Computed values

diamond (carbon), Ga$_{C}$ defect, charge +1, spin 1, about C3v symmetry, nucleus: Ga with 4 C at 1.76 to 1.82 Å, part of the defect, 1.82 Å from the atom with the most spin
functional: r2SCAN on HSE06 geometries
remark: probably depends on the cell's size; the isotropic part lacks core polarization; in a test radical the isotropic part was over 25% off the all-electron value
Fermi contact term for ⁶⁹Ga: -101 MHz
axial hyperfine coupling constant b of ⁶⁹Ga (with A∥ = a + 2b): -28.0 MHz

single Bi atom adsorbed at an A-type, square-microfaceted step of Hf(0001)
functional: RPBE
remark: the slab's magnetism may be an artefact
adatom energy at the step bottom relative to the terrace: -0.495 eV

aqueous reaction of HF with Si(NH$_2$)$_3$–NH$_2$ (a molecular model of silicon nitride) to cleave the Si–N linkage, 2 further explicit waters, etchant at 1 mol/L, associative path
functional: PBE0-D3(BJ)/SMD//B3LYP-D4
remark: this method missed its lab check; the change with temperature is unreliable; ωB97M-V's Si-N barriers are far below those from measured etch rates
decadic logarithm of the Eyring–Polanyi rate per bond in s⁻¹ at 80 °C with etchant at 1 mol dm⁻³: 10.2

Sn-doped BP (F-43m, 6.25% of B sites substituted, 2.7×10²¹ cm⁻³), periodic array of neutral dopants, at the undoped r2SCAN lattice, no spin-orbit coupling
functional: DFT-r2SCAN
remark: not checked against measurements
number of free electrons per dopant atom: 1

ferroelectric orthorhombic hafnia, F$_{O}$–Al$_{Hf}$ complex, charge -1, spin 1/2, on the O site with 3 Hf at a mean 2.10 Å, about C1 symmetry, nucleus: F with 1 Al at 1.94 Å and 2 Hf at 2.40 to 2.47 Å, part of the defect, 2.47 Å from the atom with the most spin
functional: PBEsol on HSE06 geometries
remark: this charge is never the stable one; the electron may be partly the host's own; in a test radical the isotropic part was over 25% off the all-electron value
a$_{iso}$(¹⁹F): 235 MHz
anisotropic ¹⁹F hyperfine constant b (A∥ = a + 2b): 23.2 MHz

gaseous InHMeCl, name: chlorohydrido(methyl)indium
functional: G0W0@ωB97X-D3(BJ)//ωB97X-D3(BJ)
remark: not checked against measurements
E$_B$ of occupied level 2 (numbered from the HOMO, degenerate levels grouped): 11.1 eV
E$_B$ of occupied level 3 (numbered from the HOMO, degenerate levels grouped): 11.2 eV
E$_B$ of occupied level 4 (numbered from the HOMO, degenerate levels grouped): 11.6 eV
E$_B$ of occupied level 5 (numbered from the HOMO, degenerate levels grouped): 14.4 eV
E$_B$ of occupied level 6 (numbered from the HOMO, degenerate levels grouped): 14.5 eV
E$_B$ of occupied level 7 (numbered from the HOMO, degenerate levels grouped): 22.3 eV

cubic boron arsenide, Co$_{i}$ defect, in the lowest form on its migration path
functional: DFT-HSE06
remark: not checked against measurements
elastic dipole P at charge +1, Fermi level at the valence band maximum, with P$_{ij}$ = P δ$_{ij}$ (positive for expansion of the host): 10.0 eV

surface reaction SiH$_3$Cl_ad → SiH$_3$_ad + Cl_ad on Si-terminated WSi$_2$(112) (tetragonal phase) in the presence of 16.9 coadsorbed F per nm², 1.24 nm² cell
functional: harmonic transition-state theory on rev-vdW-DF2
remark: this method missed its lab check on clean surfaces' barriers; the layer has a lower arrangement that the search missed; the surface itself rearranges; the layer rearranges into a higher form than its reference, and a lower one may exist; may include a further rebuilding of the surface
log10(reaction probability per collision from the gas) at 300 °C, site blocking by the layer ignored: -38.0

one Y atom on substrate-free monolayer 1H-MoSe$_2$ with an isolated O_Se point defect in the top Se sublayer
functional: HSE06+rVV10 on r2SCAN+rVV10 geometries
remark: the same calculation in r2SCAN+rVV10 missed its lab check
adsorption energy at the most stable site, relative to the isolated atom (positive = bound): 3.90 eV
transition-state energy relative to the isolated atom, for passage through the sheet: -1.15 eV
energy of the lowest-energy site referenced to the adatom on the pristine sheet: -1.82 eV
energy at the top of the pass-through path measured from the adatom state on the pristine monolayer: 0.93 eV

product complex of the gas-phase ligand exchange Rh(hfac)(CO)2 + SiH2Cl2 → RhH(CO)2 + SiHCl2OC(CF3)(CHC(CF3)(O)), singlet; hfac: hexafluoroacetylacetonate
functional: ωB97M-V//ωB97X-D3(BJ)
remark: not checked against measurements
enthalpy relative to the separated reactants at 298 K: 0.6 kJ/mol

an O vacancy with added F near the interface of amorphous Al2O3 on β-Ga2O3(-201), 5.0 Å into the amorphous Al2O3 from interface 1
functional: HISS
remark: one site in one model; a lower structure may be missing; not checked against measurements
passivation reaction energy (negative if exothermic) exchanging atoms with F2 molecules (Fermi level at mid-gap of β-Ga2O3): -3.55 eV
passivation reaction energy (negative if exothermic) from HF, releasing 1/2 H2 (Fermi level at mid-gap of β-Ga2O3): -0.50 eV

amorphous In-Ga-Zn oxide (In:Ga:Zn = 3:1:2), In atom (bonded to 5 O; to 6 O without the defect; 2.12 Å from the defect) at an O vacancy (charge 0; the missing O was bonded to 4 In; nearest metals In at 2.0 Å, In at 2.1 Å, In at 2.2 Å, In at 2.6 Å and Ga at 3.5 Å)
functional: LAK on r2SCAN geometries
remark: such values missed their lab check, which had only other elements; a learned potential made the glass; includes a lasting rearrangement of the glass
¹¹⁵In quadrupole coupling C_Q (eQV_zz/h): 213 MHz

2-atom Nb cluster on the bare NiAl(110) surface, lowest form found, unreacted with the surface
functional: RPBE
remark: the same calculation in r2SCAN+rVV10 missed its lab check
energy per atom to break the cluster up completely into isolated adatoms on the surface: 0.69 eV
E_(N−1) + E$_1$ − E$_N$ (adsorbed clusters and isolated adatom): 1.38 eV
excess energy per atom relative to the bulk metal: 1.77 eV
E$_{bind}$ per atom, free-atom reference (positive = stable): 4.61 eV

dimerized Si(100)-(2×1) with one terminal Si-Cl bond per dimer atom, etch step Cl2(g) → Cl (held as an anion, near the surface but with no covalent bond to it) + Cl (on the site's own Si and its neighbour Si), with the surface's Si-Si parted (the first reaction of Cl2 near the Si-Ge back bond of (*Ge)(*Si)(*SiCl)SiCl; Ge in place of one of the site's Si neighbours), 1.18 nm² cell
functional: r2SCAN+rVV10
remark: not checked against measurements
pre-reaction adsorption energy (negative = favorable): -0.18 eV
reaction energy from separated reactants to product: -0.25 eV

beta-Si3N4 [P63/m], C on Si's site next to Ge on Si's site, charge +1, spin 1/2, about C1 symmetry, nucleus: Si with 4 N at 1.73 Å, 1.73 Å from the atom with the most spin
functional: DFT-HSE06
Voronoi spin population of the atom: 0.007 electrons
atomic s spin population ρ$_s$ (PAW sphere): -0.004 electrons
atomic p spin population ρ$_p$ (PAW sphere): -0.006 electrons
d-orbital spin population in the atom's PAW sphere: 0.009 electrons

a-InGaZnO (In:Ga:Zn = 1:2:1), O atom (neighbours In at 2.14 Å (which has 5 O), In at 2.17 Å (6 O), Zn at 2.18 Å (5 O), In at 2.19 Å (6 O); 2.9 Å from the defect) at an O vacancy holding one H (charge +1; as H on metal; the missing O was bonded to 1 In and 2 Ga; nearest metals Ga at 1.7 Å, In at 2.7 Å, Ga at 2.9 Å, Ga at 3.0 Å and Zn at 3.1 Å)
functional: DFT-r2SCAN
remark: not checked against measurements; a learned potential made the glass; without the cell's charged background, about 0.2 eV higher per unit of positive charge; with the core hole its sign may differ
O 1s XPS binding energy shift (initial-state approximation) referenced to the mean of all O sites in the defect-free film: -0.62 eV
ΔE$_B$(O 1s, initial state) with respect to the same site in the defect-free cell: 0.30 eV

Σ13 (001) twist grain boundary in fcc Ir
functional: PBEsol + Landauer transport
remark: the same calculation in r2SCAN missed its lab check
area-specific resistance: 0.610 fΩ m²
mean electron reflection probability: 55.5 %
specific Landauer conductance (per unit area): 0.9100 ×10¹⁵ S/m²

pristine (10$\bar{1}$0) face of GaN, ordered monolayer of the phosphonic acid C6H7O3P (R-PO(OH)2 → RPO3H* + H*, R = phenyl, H* on a surface anion)
functional: r2SCAN+rVV10 on rev-vdW-DF2 geometries
remark: not checked against measurements; a small difference, which magnifies errors; at one density or more, protons moved, so the layer isn't quite the equation's product
reaction energy per additional molecule as coverage goes from 2.43 to 3.04 nm⁻² (negative if favourable): -6.4 eV
reaction energy per additional molecule as coverage goes from 3.04 to 4.06 nm⁻² (negative if favourable): -2.2 eV

surface reaction CH$_3$C(CH$_2$)NC(CH$_2$)NC(CH$_3$)CH$_3$* → CH$_3$C(CH$_2$)NC(CH$_2$)NC(CH$_2$)CH$_3$* + H* over η2-CuAl(001) (Al/Cu termination, b < c < a setting)
functional: RPBE//rev-vdW-DF2
forward barrier E$_a$,fwd, referenced to the adsorbed reactant: 0.93 eV

GaAlAs2 (P-4m2) with Si on 6.25% of the As sites (1.4×10²¹ cm⁻³), ordered alloy, periodic array of neutral dopants, at the undoped r2SCAN lattice, no spin-orbit coupling
functional: HSE06 on r2SCAN geometries
remark: not checked against measurements
E$_{VBM}$ − E$_F$ (pristine host, rigid bands, equal hole concentration): 0.292 eV
density of states at E$_F$ with the host bands unperturbed and E$_F$ shifted to give the same hole concentration: 7.4e+21 per eV per cm³

4H-SiC [P63mc], vacancy of Si next to interstitial H, on the hexagonal site of Si, net spin 1 μB at charge 0 and 2 μB at charge -1
functional: DFT-r2SCAN
remark: may be a broken-symmetry spin state; the spin is unsure; such values missed their lab check
photoluminescence linewidth at 0 K for recombination of a conduction-band electron with the defect in charge state 0: 0.33 eV
emission FWHM at 0 K for hole capture in charge state -1: 0.33 eV

a-InGaZnO (In:Ga:Zn = 1:1:4), Zn atom (bonded to 4 O at 1.93 to 1.97 Å), defect-free, quenched sample 6
functional: LAK on r2SCAN geometries
remark: such values missed their lab check; a learned potential made the glass
⁶⁷Zn NQCC (C_Q): 6.8 MHz

adsorbed Ru(PF$_3$)$_4$ on Ru(0001) with preadsorbed I at 2.5 atoms/nm², 1.59 nm² cell
functional: optB88-vdW//rev-vdW-DF2
remark: the same calculation in rev-vdW-DF2 missed its lab check on clean surfaces; an adsorbed state may be short-lived; the layer has a lower arrangement that the search missed; the search may have missed a lower arrangement of the layer
ΔE$_{form}$ (ref. Ru(s), HF(g), PH$_3$(g), H$_2$(g)): -10.32 eV

aluminum nitride, Re$_{Al}$ defect, net spin 0 μB at charge 0 and 1 μB at charge -1, in a metastable form at charge -1
functional: r2SCAN + one-dimensional multiphonon theory with HSE06 coupling
remark: such values missed their lab check badly, and real capture can be far faster
direct multiphonon electron capture cross-section at 300 K, charge state 0: 1.3e-15 cm²